With r2SCAN meta-GGA, we obtain for HfMoAl in Imma a mean Bader basin volume V_Bader of Hf of 16.0 Å³, a mean Bader basin volume V_Bader of Mo of 24.1 Å³ and a mean Bader basin volume V_Bader of Al of 12.5 Å³.

With r2SCAN meta-GGA, we obtain for TbPdZn in P-62m a formation enthalpy of -0.78 eV atom⁻¹.

Calculations on C21H28Cl6O3 in P1 with r2SCAN+rVV10 yield a pressure derivative of the band gap of 6.2 meV/GPa, a calculated change in band gap per unit volumetric strain of -0.07 eV, a calculated rate of change of the minimum vertical gap with the natural logarithm of volume of -0.17 eV and a bulk modulus B of 11.5 GPa.

With r2SCAN meta-GGA, we obtain for ZrCr6P4 in P-6m2 (remark: metallic, and in good metals electrons carry most of the heat) a ratio of bulk to shear moduli (K/G) of 1.23, a longitudinal elastic wave velocity (vl) of 6.78 km/s, a shear wave velocity of 4.24 km/s, a Debye sound velocity vD of 4.67 km/s, a T_Debye of 585 K and an amorphous limit of the lattice thermal conductivity of 1.5 W/(m K).

Calculations on LiS2 in P2_1/c with r2SCAN meta-GGA yield a minimum S–S interatomic distance of 2.05 Å and a nearest-neighbour Li–S distance of 2.49 Å.

With r2SCAN meta-GGA, we obtain for BaSrAuZn in F-43m a mean Bader basin volume V_Bader of Ba of 28.3 Å³, a mean Bader basin volume V_Bader of Sr of 21.7 Å³, a mean Bader basin volume V_Bader of Au of 39.4 Å³ and a mean Bader basin volume V_Bader of Zn of 32.9 Å³.

Calculations on La3Cd2As6 in C2/m with r2SCAN meta-GGA (remark: metallic, and in good metals electrons carry most of the heat) yield a ratio of bulk to shear moduli (K/G) of 1.70, a longitudinal elastic wave velocity (vl) of 4.35 km/s, a shear wave velocity of 2.50 km/s, a Debye sound velocity vD of 2.77 km/s, a T_Debye of 283 K and an amorphous limit of the lattice thermal conductivity of 0.61 W/(m K).

Calculations on Nb3AlB8 in P6/mmm with r2SCAN meta-GGA yield a bulk elastic modulus of 255 GPa.

With r2SCAN+U+rVV10 shifted to the HSE06 gap, we obtain for Cs2PbMnBr6 in P-3m1 a long-wavelength index of refraction of 1.89, an ε_inf of 3.58, a RI at 589 nm of 1.95, a long-wavelength birefringence of 0.056, a 589 nm birefringence of 0.062 and an Abbe number of 23.

Calculations on CsCmO2 in P6_3/mmc with r2SCAN meta-GGA yield a Vzz at the Cs nucleus of -22.1 ×10²¹ V/m², an EFG asymmetry parameter η at the Cs site of 0.00, a size of the Cs NMR quadrupolar coupling CQ of 1.83 MHz, a highest ν_NQR(Cs) of 0.392 MHz, a Vzz at the O nucleus of 0.033 ×10²¹ V/m² and an EFG asymmetry parameter η at the O site of 0.40.

With r2SCAN meta-GGA, we obtain for Mn2Co2NiRhAl2 in P-4m2 a Drude plasma energy ħΩ_p of 3.72 eV, a √⟨v_F²⟩ of 4.66 ×10⁵ m/s, a bulk resistivity × electron mean free path of 17.7 ×10⁻¹⁶ Ω m², a smallest intraband plasma frequency of 3.64 eV, a ħω_p (max) of 3.76 eV and a product of bulk resistivity and mean free path (ρ0λ) along the optimal axis of 17.4 ×10⁻¹⁶ Ω m².

Calculations on Li6WO6 in R-3 with r2SCAN meta-GGA yield a density of states effective mass for electrons of 4.2 mₑ, an effective density of states in the conduction band at 300 K of 2.2e+20 cm^-3, an energy difference between the first and second conduction bands of 0.19 eV, an effective hole mass of 3.5 mₑ, a density of states effective mass of holes of 13 mₑ and an effective valence band density of states (300 K) of 1.2e+21 cm^-3.

Calculations on Sr2Pd3Al4Si in P-4m2 with r2SCAN meta-GGA yield a formation enthalpy of -0.65 eV atom⁻¹.

With r2SCAN+rVV10, we obtain for ZrSnSe3S in Pmn21 a Fermi-level DOS projected onto Zr 4d orbitals (per eV per Zr atom) of 0.087, a Fermi-level DOS projected onto Sn 5s orbitals (per eV per Sn atom) of 0.068, a Fermi-level DOS projected onto Sn 5p orbitals (per eV per Sn atom) of 0.005, a Fermi-level DOS projected onto Se 4p orbitals (per eV per Se atom) of 0.14 and a Fermi-level DOS projected onto S 3p orbitals (per eV per S atom) of 0.050.

With r2SCAN meta-GGA, we obtain for Sc3MgFe in Pmma a Drude plasma energy ħΩ_p of 2.18 eV, a √⟨v_F²⟩ of 2.28 ×10⁵ m/s, a bulk resistivity × electron mean free path of 27.3 ×10⁻¹⁶ Ω m², a smallest intraband plasma frequency of 1.91 eV, a ħω_p (max) of 2.53 eV and a product of bulk resistivity and mean free path (ρ0λ) along the optimal axis of 25.0 ×10⁻¹⁶ Ω m².

With r2SCAN+U, we obtain for CsTl2CeBr6 in P2_1/c a mean net atomic charge of Cs from Bader analysis of 0.87 e, a mean net atomic charge of Tl from Bader analysis of 0.71 e, a mean net atomic charge of Ce from Bader analysis of 2.00 e and a mean net atomic charge of Br from Bader analysis of -0.71 e.

With r2SCAN+rVV10, we obtain for Gd2SnI2 in P-3m1 an asymptotic Curie temperature of -88 K.

With r2SCAN meta-GGA, we obtain for La2Au4GeBi in P-3m1 a bare conduction-electron plasma energy Ep of 3.48 eV, a lowest principal unscreened plasma frequency of 2.72 eV, a lowest plasmon energy of 12.31 eV, a −ε′/ε″ (633 nm) of 0.20, a fraction of incident sunlight absorbed by an opaque specimen of 44 % and a light transmittance τv of a 10 nm layer of 29 %.

Calculations on Rb2Cu2PuSe4 in C2/m with r2SCAN+rVV10 yield a hole effective mass along the b axis of 0.56 mₑ and an a-axis hole effective mass of 4.6 mₑ.

With r2SCAN shifted to the HSE06 gap, we obtain for CsCaH2F in P4/mmm a direct absorption onset at α = 1 μm⁻¹ of 4.24 eV, a calculated blueshift of the absorption onset from the bandgap of 0.04 eV, a direct absorption onset at α = 10 μm⁻¹ of 5.62 eV, a direct optical absorption coefficient α at λ = 589 nm of 0.00 per μm and an ideal solar cell efficiency η (thickness L = 0.5 μm, direct absorption) of 0.0 %.

With r2SCAN+U, we obtain for Rb2PuO3 in C2/m a net spin moment of 0.67 μB/atom.

Calculations on antifluorite Li6CoO4 with r2SCAN+U yield a Vzz at the Co nucleus of 3.80 ×10²¹ V/m², an EFG asymmetry parameter η at the Co site of 0.00, a size of the Co NMR quadrupolar coupling CQ of 38.6 MHz, a highest ν_NQR(Co) of 8.28 MHz, a Vzz at the O nucleus of 2.63 ×10²¹ V/m² and an EFG asymmetry parameter η at the O site of 0.15.

With r2SCAN+rVV10, we obtain for SrLa2Se3 in P-3m1 a cell volume per atom of 28.8 A^3/atom.

With r2SCAN meta-GGA, we obtain for TiNb2Rh9 in P4/mmm a mean Bader basin volume V_Bader of Ti of 9.0 Å³, a mean Bader basin volume V_Bader of Nb of 11.8 Å³ and a mean Bader basin volume V_Bader of Rh of 15.4 Å³.